First-principles data

CsY14Zr7Ni14Si14Cl14 in P-3 by r2SCAN+rVV10 => cell volume per atom 23.3 Å3/atom
Ir2CuB in P63/mmc by r2SCAN => cell volume per atom 11.9 Å3/atom
Ag2SbTb5 in Fmmm by r2SCAN+rVV10 => ΔH_f -0.48 eV atom⁻¹
cubic nickel diphosphide, temperature: 1600 by PET-MAD, by classical dynamics at 300 K => linear CTE at 300 K (MD, universal potential) 7.1 ×10⁻⁶ K⁻¹